Calculations on Nb at the Hf position next to interstitial H in baddeleyite-type hafnia (ground-state configuration in each charge state) with DD-r²SCAN (remark: the supercell may bias an open shell's anisotropy; not checked against measurements) yield a lowest eigenvalue of the elastic dipole tensor in charge state +1, with the Fermi level at the VBM (positive for lattice expansion) of -4.3 eV, a middle of the three eigenvalues of the elastic dipole P, charge state q = +1, Fermi level pinned at the VBM, P > 0 for expansion of -2.5 eV and a highest principal component of the elastic dipole tensor, P_max (charge state +1, Fermi level at the valence band maximum, positive for expansion of the host) of 2.6 eV. With HSE, we obtain for Au at the Si position in 3C-silicon carbide (ground-state configuration in each charge state) (remark: the spin is unsure; not checked against measurements) a lowest eigenvalue of the elastic dipole tensor in charge state +1, with the Fermi level at the VBM (positive for lattice expansion) of 6.5 eV, a middle of the three eigenvalues of the elastic dipole P, charge state q = +1, Fermi level pinned at the VBM, P > 0 for expansion of 14.0 eV and a highest principal component of the elastic dipole tensor, P_max (charge state +1, Fermi level at the valence band maximum, positive for expansion of the host) of 14.0 eV. With DD-r²SCAN, we obtain for S at the N position next to the N self-interstitial in aluminum nitride (AlN) (ground-state configuration in each charge state) (remark: the pair may not be bound; not checked against measurements) a lowest eigenvalue of the elastic dipole tensor in charge state +1, with the Fermi level at the VBM (positive for lattice expansion) of 18.6 eV, a middle of the three eigenvalues of the elastic dipole P, charge state q = +1, Fermi level pinned at the VBM, P > 0 for expansion of 25.4 eV and a highest principal component of the elastic dipole tensor, P_max (charge state +1, Fermi level at the valence band maximum, positive for expansion of the host) of 29.2 eV. Calculations on Hf at the Al position next to Mg at the Al position in theta-aluminum oxide (ground-state configuration in each charge state) with DD-r²SCAN (remark: the supercell may bias an open shell's anisotropy; not checked against measurements) yield a lowest eigenvalue of the elastic dipole tensor in charge state -1, with the Fermi level at the VBM (positive for lattice expansion) of 16.7 eV, a middle of the three eigenvalues of the elastic dipole P, charge state q = -1, Fermi level pinned at the VBM, P > 0 for expansion of 22.3 eV and a highest principal component of the elastic dipole tensor, P_max (charge state -1, Fermi level at the valence band maximum, positive for expansion of the host) of 29.3 eV. Calculations on substitutional Bi next to interstitial C in silicon (Si) (ground-state configuration in each charge state) with DD-r²SCAN yield a lowest eigenvalue of the elastic dipole tensor in charge state +1, with the Fermi level at the VBM (positive for lattice expansion) of 6.1 eV, a middle of the three eigenvalues of the elastic dipole P, charge state q = +1, Fermi level pinned at the VBM, P > 0 for expansion of 13.9 eV and a highest principal component of the elastic dipole tensor, P_max (charge state +1, Fermi level at the valence band maximum, positive for expansion of the host) of 25.4 eV. Calculations on Mn at the Ga position next to interstitial Li in gallium nitride (GaN) (ground-state configuration in each charge state) with HSE (remark: the pair may not be bound; not checked against measurements) yield a lowest eigenvalue of the elastic dipole tensor in charge state +2, with the Fermi level at the VBM (positive for lattice expansion) of 1.1 eV, a middle of the three eigenvalues of the elastic dipole P, charge state q = +2, Fermi level pinned at the VBM, P > 0 for expansion of 7.2 eV and a highest principal component of the elastic dipole tensor, P_max (charge state +2, Fermi level at the valence band maximum, positive for expansion of the host) of 12.0 eV. Calculations on Be at the Ga position next to Li at the Ga position in β-gallium(III) oxide (space group C2/m) (ground-state configuration in each charge state) with HSE (remark: the supercell may bias an open shell's anisotropy; not checked against measurements) yield a P_min (q = 0), lowest principal value of the elastic dipole tensor Pij (P > 0 for expansion) of -16.0 eV, a middle principal value of the elastic dipole tensor Pij at q = 0 (positive = expands the crystal) of -1.6 eV and a highest principal component of the elastic dipole tensor, P_max (charge state 0, positive for expansion of the host) of 8.4 eV. With r²SCAN, we obtain for substitutional Mg next to substitutional S in carbon (C) (space group Fd-3m) (ground-state configuration in each charge state) a lowest eigenvalue of the elastic dipole tensor in charge state +1, with the Fermi level at the VBM (positive for lattice expansion) of 16.9 eV, a middle of the three eigenvalues of the elastic dipole P, charge state q = +1, Fermi level pinned at the VBM, P > 0 for expansion of 58.3 eV and a highest principal component of the elastic dipole tensor, P_max (charge state +1, Fermi level at the valence band maximum, positive for expansion of the host) of 58.3 eV. With r²SCAN, we obtain for a N-vacancy complex in germanium (Ge) (ground-state configuration in each charge state) (remark: the spin is unsure) a lowest eigenvalue of the elastic dipole tensor in charge state -1, with the Fermi level at the VBM (positive for lattice expansion) of -21.3 eV, a middle of the three eigenvalues of the elastic dipole P, charge state q = -1, Fermi level pinned at the VBM, P > 0 for expansion of -21.3 eV and a highest principal component of the elastic dipole tensor, P_max (charge state -1, Fermi level at the valence band maximum, positive for expansion of the host) of -2.1 eV. Calculations on F on O's site next to F on O's site in wurtzite BeO (space group P63mc) (in its lowest form at each charge) with DD-r²SCAN (remark: not checked against measurements) yield a lowest eigenvalue of the elastic dipole tensor in charge state -2, with the Fermi level at the VBM (positive for lattice expansion) of 16.5 eV, a middle of the three eigenvalues of the elastic dipole P, charge state q = -2, Fermi level pinned at the VBM, P > 0 for expansion of 18.5 eV and a highest principal component of the elastic dipole tensor, P_max (charge state -2, Fermi level at the valence band maximum, positive for expansion of the host) of 44.4 eV. Calculations on Rh at the Ge position in rutile germania (space group P4_2/mnm) (ground-state configuration in each charge state) with DD-r²SCAN (remark: not checked against measurements) yield a lowest eigenvalue of the elastic dipole tensor in charge state -1, with the Fermi level at the VBM (positive for lattice expansion) of 6.0 eV, a middle of the three eigenvalues of the elastic dipole P, charge state q = -1, Fermi level pinned at the VBM, P > 0 for expansion of 11.0 eV and a highest principal component of the elastic dipole tensor, P_max (charge state -1, Fermi level at the valence band maximum, positive for expansion of the host) of 13.8 eV. With GGA-PBEsol, we obtain for interstitial vanadium in calcium fluoride (CaF2) (space group Fm-3m) (ground-state configuration along the migration path) (remark: depends on the cell's size; the supercell may bias an open shell's anisotropy; not checked against measurements) a lowest eigenvalue of the elastic dipole tensor in charge state +2, with the Fermi level at the VBM (positive for lattice expansion) of 8.9 eV, a middle of the three eigenvalues of the elastic dipole P, charge state q = +2, Fermi level pinned at the VBM, P > 0 for expansion of 8.9 eV and a highest principal component of the elastic dipole tensor, P_max (charge state +2, Fermi level at the valence band maximum, positive for expansion of the host) of 16.4 eV. Calculations on interstitial Ga in boron nitride (BN) (space group F-43m) (ground-state configuration along the migration path) with HSE (remark: a rival form or path lies close; not checked against measurements) yield a lowest eigenvalue of the elastic dipole tensor in charge state +1, with the Fermi level at the VBM (positive for lattice expansion) of 40.0 eV, a middle of the three eigenvalues of the elastic dipole P, charge state q = +1, Fermi level pinned at the VBM, P > 0 for expansion of 43.8 eV and a highest principal component of the elastic dipole tensor, P_max (charge state +1, Fermi level at the valence band maximum, positive for expansion of the host) of 72.3 eV. With HSE, we obtain for B at the Si position next to C at the N position in sinoite (disilicon dinitride oxide) (ground-state configuration in each charge state) (remark: the pair may not be bound; not checked against measurements) a lowest eigenvalue of the elastic dipole tensor in charge state -2, with the Fermi level at the VBM (positive for lattice expansion) of -1.9 eV, a middle of the three eigenvalues of the elastic dipole P, charge state q = -2, Fermi level pinned at the VBM, P > 0 for expansion of 2.7 eV and a highest principal component of the elastic dipole tensor, P_max (charge state -2, Fermi level at the valence band maximum, positive for expansion of the host) of 3.7 eV. With DD-r²SCAN, we obtain for Zr at the Sc position next to an O vacancy in cubic scandia (space group Ia-3) (ground-state configuration in each charge state) (remark: the supercell may bias an open shell's anisotropy; not checked against measurements) a P_min (q = 0), lowest principal value of the elastic dipole tensor Pij (P > 0 for expansion) of 0.6 eV, a middle principal value of the elastic dipole tensor Pij at q = 0 (positive = expands the crystal) of 2.3 eV and a highest principal component of the elastic dipole tensor, P_max (charge state 0, positive for expansion of the host) of 4.0 eV.